First-principles data

| Compound | Symmetry | Case | Theory | Remark | Result |
|---|---|---|---|---|---|
| dimerized Si0.5Ge0.5(100)-(2×1) with all dimer atoms singly capped by hydrogen | - | etch step (*Ge)2(*SiH)Ge• + CH3F(g) → (*Ge)2(*SiH)GeF + CH3(g) (the dangling bond taking F from CH3F), 1.22 nm² cell | r²SCAN+rVV10 | one random arrangement of the alloy | change in zero-point energy from the adsorbed reactant to the transition state -0.11 eV; change in zero-point energy from the separated reactants to the transition state -0.09 eV; zero-point energy correction to the adsorption energy prior to reaction 0.02 eV; ΔZPE of reaction (isolated reactants to isolated products) -0.20 eV |
| clean W(110) surface | - | C atom (bonded to 2 H and 2 C; one of 2 alike) of intact adsorbed (benzene)(1,3-cyclohexadiene)ruthenium, coverage 0.88 per nm² | r²SCAN ΔSCF on r²SCAN+rVV10 geometries | its lab check passed, but had no case like this; partly dissociated, with a bond stretched by over 18% | C 1s BE (vs. EF, one-point calibration to experiment) 285.03 eV |
| NH3-aided aqueous reaction of water with the SiGe model cluster SiH2(OH)-GeH3 that breaks the Si–Ge bond | - | 3 further explicit waters, etchant at 1 mol/L, associative path | r²SCAN-D4/SMD//B3LYP-D4 | this method missed its lab check | Gibbs free energy of association of the separated reactants into the reactant complex at 25 °C 6.1 kJ/mol; ΔG‡(TS1) vs. separated reactants (Si–O formation + H transfer, 25 °C) 41.0 kJ/mol; relative Gibbs energy of intermediate 1 (adduct, 25 °C, separated reactants = 0) 35.8 kJ/mol; relative free energy of TS2 at 25 °C (Si-Ge cleavage, separated reactants taken as zero) 38.6 kJ/mol; Gibbs free energy of the second intermediate (bond cleaved, new group on the central atom) relative to the separated reactants at 25 °C -1.4 kJ/mol; TS3 free energy referenced to the free reactants (H transfer, 25 °C) 2.8 kJ/mol |
| IrH(PF3)4(ads) → Ir(PF3)4(ads) + H(ads) on Ir(111) at a N precoverage of 3.7 nm⁻² | - | 1.61 nm² cell | rev-vdW-DF2 | this method missed its lab check on clean surfaces' barriers; the barrier may be too low, as DFT didn't follow the whole path; any barrier to entering the layer is left out | ETS relative to the gas-phase reactant -0.15 eV |
| trivalent Ge center back-bonded to two Ge atoms and one O atom near the Ge(001)/Al2O3 interface | - | 0.9 Å into the Ge from interface 1, the upper (001) face of Ge against Al2O3, total charge 0, reaction: Ge• + HF → Ge-F + H | HSE | one path at one site in one model; the released atom ends up bonded, not free; not checked against measurements | saddle-point energy relative to the neutral dangling bond and HF at infinite separation 0.68 eV |
| O vacancy with added 2 H near the interface of amorphous Al2O3 on ZnO(11-20) | - | 0.5 Å into the ZnO from interface 1 | TASK | one site in one model; one charge is only metastable; the same calculation in HSE06 missed its lab check | defect transition level (+2/+1) above EV of ZnO 4.62 eV; defect transition level (+2/0) above EV of ZnO 2.23 eV; defect transition level (+1/0) above EV of ZnO -0.16 eV |
| OH-terminated α-cristobalite SiO2(101) with 4.9 single Si-OH groups per nm² | - | band of the bend of OH bonded to Si (the higher in wavenumber of 2 such; one mode per cell) at the reacting site before the step O-Hf(C5H5)2Cl* + H2O → O-Hf(C5H5)2(OH)* + HCl (earlier: HfCp2Cl2 binds at O-H and loses Cl as HCl), 1.6 nm² cell | GGA-PBEsol | not checked against measurements | surface-normal component of the infrared intensity per cell 10 km/mol |
| XeF2 on hydroxylated β-Ga2O3(010) carrying 5.8 on-top and 5.8 bridging OH groups per square nanometre | - | coverage 0.73 per nm², intact | HSE06-D3//r²SCAN+rVV10 | not checked against measurements; at best metastable, as a reacted form is lower in r2SCAN+rVV10 | adsorption energy E_ads (negative = exothermic) -0.64 eV |
| O vacancy near the interface of a SiO2 layer on the polar faces of Al0.25Ga0.75N | - | 4.1 Å into the amorphous SiO2 from interface 2, the N face, (000-1), of Al0.25Ga0.75N against SiO2, at a site bonded to 2 Si, Fermi level at the VBM of Al0.25Ga0.75N, against O2 molecules | r²SCAN | one site in one model; not checked against measurements | E_form(q = +2) 4.05 eV; E_form(q = +1) 4.57 eV; E_form(q = 0) 5.11 eV |
| bilayer of MoSiGeN4 (N-Ge-N-Mo-N-Si-N from the bottom) on WSi2N4 with its upper layer shifted 5/12 of the cell's long diagonal from AbBcBbA AbBcBbA stacking | - | sites lettered from the bottom, anions in capitals, strained to a common lattice, AbBcBbA BcCaCcB is at 1/3 | r²SCAN+rVV10 | not checked against measurements | relative energy with respect to AbBcBbA BcCaCcB stacking 8.38 meV per unit cell; vertical distance between the nearest atomic planes of adjacent layers 2.959 Å; potential step ΔV (upper minus lower vacuum) 660.5 mV |
| amorphous indium gallium zinc oxide with an atomic ratio of In:Ga:Zn = 2:1:3 | - | In atom (with a share of the trapped electrons; neighbours O at 2.12, 2.14, 2.14 and 2.25 Å; nearest metal In at 3.18 Å; 2.01 Å from the defect) at an O vacancy (charge 0; the missing O was bonded to 3 In; nearest metals In at 1.9 Å, In at 2.0 Å, In at 2.6 Å, Ga at 2.7 Å and Ga at 3.2 Å) | r²SCAN | a learned potential made the glass | number of s electrons gained within the atom's sphere on introducing the defect 0.07 |
| clean InN(10-10) | - | neutral P atom on N's site, 1.61 nm² cell | HSE06-D3(BJ)//r²SCAN+rVV10 | r2SCAN+rVV10 missed its lab check | segregation energy from the sixth atomic layer to the top atomic layer, negative if favourable -1.50 eV; segregation energy from the 6th to the 2nd atomic layer, negative if favorable -0.24 eV; ΔE_seg(L6→L3), negative for favourable segregation -0.22 eV; energy change on moving the atom from the sixth to the fourth layer -0.02 eV |
| amorphous ternary oxide containing indium and gallium in a mole ratio of 3 to 1 | - | H atom (neighbours In at 1.84 Å (which has 6 O), In at 2.15 Å (6 O), In at 2.30 Å (5 O); nearest O at 2.34 and 2.45 Å) at interstitial H (charge -1; as H on metal; nearest metals In at 1.8 Å, In at 2.1 Å, In at 2.3 Å, In at 2.8 Å and In at 3.5 Å) | r²SCAN | such values missed their lab check, which had only other elements; a learned potential made the glass; usually not the lowest form at this charge | ²H quadrupole coupling constant C_Q 0.036 MHz; asymmetry parameter η of the electric field gradient tensor 0.31 |
| Sb on the Si site at the metastable configuration of the tetragonal MoSi2(110)/α-quartz SiO2(0001) coincidence interface, quartz O-terminated | - | one solute atom per 1.59 nm², matched at 9:7 surface cells, rotated by 19°, SiO2 strained by 4.4% and 4% | r²SCAN | not checked against measurements; an idealized interface, with no sites tried inside the SiO2; the partner has distorted; the clean interface may be only metastable; the host has moments that may be an artifact; the conductor would break within itself first; the fracture surfaces are metastable; the bare oxygen-rich face may have a lower form | surface segregation energy of a substitutional solute from bulk MoSi2 onto the MoSi2 fracture surface (< 0 when bound) -3.49 eV |
| gold dialuminide | Fm-3m | vacancy-mediated migration of Ru, on Al's site, paired with a vacancy of Al | PBEsol on r²SCAN geometries | not checked against measurements | impurity–vacancy binding energy (positive if attractive) 1.64 eV |
| Al2O3 layer on the (0001) surface of Al0.25Ga0.75N | - | Al atom (bonded to 3 N at 1.85 to 1.88 Å; 2.0 Å from the defect's centre; 3.4 Å into the Al0.25Ga0.75N from the interface at the Ga face (0001) of Al0.25Ga0.75N) at an N vacancy (charge +1; 4.0 Å into the Al0.25Ga0.75N from the interface at the Ga face (0001) of Al0.25Ga0.75N) in a stack | HSE | one small model of the interface; the glass has partly ordered | ground-state Al partial charge from intrinsic atomic orbitals 0.95 e |
| dinickel silicide | Pnma | Ni_i center, Ni-Ni dumbbell on Ni's site, oriented about ⟨001⟩ | PBEsol + dilute-defect thermodynamics with r²SCAN vibrations | not checked against measurements | base-10 logarithm of the equilibrium number of defects per lattice site at 400 °C in the stoichiometric compound -22.3; log10 of the equilibrium defect concentration per lattice site at 400 °C with 0.2 at.% excess Ni -20.8; log10 of the equilibrium defect concentration per lattice site at 400 °C with 0.2 at.% excess Si -26.7 |
| aluminium arsenide | F-43m | Mn substituting for Al at the Al core of a 90° Shockley partial, Burgers vector 1/6⟨112⟩, line along ⟨110⟩, glide plane (111), core structure: glide set, with the double-period reconstruction, one defect per 16.1 Å of line | r²SCAN | this method missed its lab check in Si; includes the potential of a charged line, which depends on the cell | Eb to the dislocation (Eb > 0 attractive), EF at midgap, q_core = +1, q_bulk = -1 0.70 eV; binding energy to the dislocation in charge state +1 (positive = attractive) 2.08 eV; binding energy to the dislocation in charge state -1 (positive = attractive) 0.07 eV |
| single Au adatom at a triangular-microfacet step edge (B step) on the (0001) face of Co | - | - | RPBE | the same calculation in r2SCAN+rVV10 missed its lab check on barriers; a lower route may have been missed | step-descent barrier by exchange, from the upper step edge 0.490 eV |
| aqueous-phase scission of the scandium–nitrogen bond in ScCl2(H2O)-NHSc(OH)2(H2O) (a molecular model for ScN) by the HF2⁻ ion | - | 3 further explicit waters, etchant at 1 mol/L, a path on which the metal first binds the new group | PBE0-D3(BJ)/SMD//B3LYP-D4 | this method missed its lab check; the change with temperature is unreliable; rough, as its top isn't a saddle; the metal has fewer neighbors than in many solids, so may react far more easily than its film; the metal may hold too few waters; ωB97M-V's barriers on metals are below measured ones; forms with a further bridge, which can be much lower, were left out | log10 of the pseudo-first-order Eyring rate constant per bond in s⁻¹ at 80 °C and 1 mol/L etchant 5.4 |
| bixbyite In2O3 | Ia-3 | Ag on In's site, on the In site with 6 O neighbours at a mean 2.18 Å, net spin 0 μB at charge +2 and 1 μB at charge +1 | HSE06 + one-dimensional multiphonon theory | a lower electronic state was found; from an extrapolated curve; other routes probably dominate; depends on where the coupling is taken; such values missed their lab check badly, and real capture can be far faster | direct multiphonon electron capture cross-section at 300 K, charge state +2 2.9e-18 cm²; direct multiphonon electron capture cross-section at 150 K, charge state +2 1.5e-18 cm²; direct multiphonon electron capture cross-section at 450 K, charge state +2 8.4e-18 cm²; nonradiative electron capture coefficient at 300 K, direct multiphonon emission, for a center initially in charge state +2 7.2e-11 cm³/s; thermal activation energy of σn near 300 K, electron capture at q = +2 0.06 eV |
| the sublimation Yb2(C5H5)4(NH2)2(s) → Yb2(C5H5)4(NH2)2(g) | - | molecular crystal, space group I222 | r²SCAN+rVV10//rev-vdW-DF2 | the same calculation in rev-vdW-DF2 missed its lab check on differences between like compounds | static sublimation energy without vibrational contributions 156.4 kJ/mol; Δ_subH at 298 K 150.2 kJ/mol |
| clean Ru(0001) surface | - | band of the rock of CH3 bonded to C (the 3rd highest in wavenumber of 4 such; 2 modes per cell) at the reacting site after the step AlMe2(OiPr) → AlMe(OiPr)* + Me*, 1.0 nm² cell | GGA-PBEsol | such values missed their lab check in r2SCAN+rVV10; the product may have lower forms | mean harmonic wavenumber weighted by IR intensity 870 cm-1 |
| ordered GeSe0.75S0.25 | P-1 | H_i center, an ordered alloy, with the pure elements as reservoirs | r²SCAN+rVV10 with HSE06 band edges | a lower state may be missing; not checked against measurements | formation energy for EF in the middle of the band gap 0.65 eV; q minimizing the formation energy E_f(q) at EF = Eg/2 above the VBM 1 e |
| hydroxylated m-ZrO2(-111) slab with 4.5 bridge-bonded OH per nm² of surface | - | Cl atom (bonded to Al, and to Zr of the surface) of intact adsorbed AlCl3, coverage 0.75 per nm² | r²SCAN ΔSCF on r²SCAN+rVV10 geometries | its lab check passed, but had no case like this; a bond of the surface opens | binding energy Eb of the chlorine 2p3/2 level with respect to the vacuum level of the surface without adsorbates (calibrated to one measured line) 203.52 eV |
| gaseous Ru(CO) | - | name: carbonylruthenium | binary-encounter-Bethe (BEB) theory on G0W0 levels//ωB97X-D3(BJ) | not checked against measurements | total electron impact ionisation cross-section at 50 eV 10.6 Å²; total electron impact ionisation cross-section at 70 eV 11.1 Å²; total electron impact ionisation cross-section at 100 eV 10.8 Å²; total electron impact ionisation cross-section at 200 eV 8.78 Å²; total electron impact ionisation cross-section at 500 eV 5.28 Å²; total electron impact ionisation cross-section at 1000 eV 3.24 Å² |
| interstitial Ag in porous organosilicate glass (SiCOH) (methyl:Si ratio 2:3) | - | charge -1, Fermi level at mid-gap, mean over cells' lowest sites | r²SCAN+rVV10 on r²SCAN geometries | not checked against measurements; the glass is a bond-switching model | dissolution energy relative to bulk Ag 4.18 eV; incorporation energy relative to an isolated Ag atom 1.01 eV |
| rhodium monosilicide | Pnma | Ni dissolved, rich limits set by the pure elements or spontaneous vacancies, ignoring other compounds | optB86b-vdW on r²SCAN geometries | not checked against measurements | equilibrium Ea for interstitial diffusion from the ground-state site, Rh-rich 2.15 eV; equilibrium Ea for interstitial diffusion from the ground-state site, Si-rich 3.72 eV |
| initially bare tetragonal SrTiO3(001), TiO2-ended, after adsorbing 9.9 HCl per nm² | - | removal of one surface atom as TiCl4(g), 1.21 nm² cell | HSE06//r²SCAN+rVV10 | not checked against measurements; a rebuilt layer, which a real surface needn't reach; an upper bound | lowest-energy removal cost among the sites examined, any ligands taken off the surface 2.47 eV |
| individual Cs atom on a free-standing 1H-WSe2 membrane with a defect cut from its upper face by removing one W and three Se atoms bonded to it | - | - | HSE06+rVV10 on r²SCAN+rVV10 geometries | the same calculation in r2SCAN+rVV10 missed its lab check | E_bind at the most favourable binding site, free-atom reference, positive when bound 2.95 eV; relative energy of the deepest site (zero: adatom on pristine sheet) -1.54 eV |
| O interstitial in amorphous In-Ga-Zn-O (In:Ga:Zn = 4:2:3) | - | mean over sites | r²SCAN + transition-state theory | a learned potential made the glass; not checked against measurements; it may sooner change its charge at most sites; a lower hop is often missed | log₁₀(k/s⁻¹) for lowest-barrier transfer of the O–O bond to a new O pair, q = 0, 100 °C 0.2; log₁₀(k/s⁻¹) for lowest-barrier transfer of the O–O bond to a new O pair, q = 0, 250 °C 3.9; log₁₀(k/s⁻¹) for lowest-barrier transfer of the O–O bond to a new O pair, q = 0, 400 °C 5.9 |
| zinc-blende gallium monoarsenide | - | Be_Ga–As_Ga pair, in its lowest form at each charge | HSE | - | relaxation volume (charge state +1, electron reservoir at the VBM) -8.9 Å3; Ω_rel for q = +1 with EF at the conduction-band minimum 9.8 Å3; lower bound over defect orientations of the formation energy change per unit tensile biaxial strain in the (001) plane, charge +1, Fermi level at VBM 44 meV/%; max. slope of formation energy vs. (001) biaxial tensile strain across orientational variants of the defect, q = +1, EF = VBM 50 meV/%; lowest slope of formation energy vs. tensile strain among defect orientations, uniaxial stress along [110], charge +1, Fermi level at the valence band maximum 21 meV/%; upper limit over orientations of the formation energy vs. tensile strain slope, uniaxial stress along [110], charge +1, Fermi energy at the valence band edge 24 meV/% |